Simulation summary

Within HSE03, the monoclinic Y6Sb5Se(010) surface (C2/m) (12.8 Å thick layer) is found to have a workfunction of 3.86 eV.

Within GGA-PBEsol, the tetragonal Pd3Ni(100) surface (I4/mmm) (5.7 Å thick layer) is found to have a workfunction of 5.10 eV.

Within GGA-PBEsol, a (100) film of Pt2Pd3Zn2 (about 13 Å thick (on the ordered crystal's own axes), with Ni for the outermost Pd) is found to have a workfunction of 4.79 eV.

A (010) film of LaYIrGa (~10 Å thick, indexed on the ordered crystal's axes, outermost Ga replaced by In) was studied in vdW-DF-C09, where its workfunction equals 2.53 eV.

The (001) surface of Ta2MoGe2Si4 (C2) (19.8 Å film) was studied in r²SCAN, where its workfunction equals 4.16 eV.

A (11-20) film of LaRhGe (about 8 Å thick (on the ordered crystal's own axes), with Sn for the outermost Ge) was studied in GGA-PBEsol, where its workfunction equals 4.03 eV.

the cubic ZrRhZnIn(110) surface (F-43m) (9.1 Å thick layer) was studied in SG4, where its workfunction equals 4.04 eV.

Within r²SCAN+SOC, the (100) surface of PtPb2 (I4/mcm) (7.0 Å film) is found to have a workfunction of 3.63 eV.